DFT results

amorphous Si36Ge28Te36 | r2SCAN meta-GGA (remark: a learned potential made the glass) | εs 16.593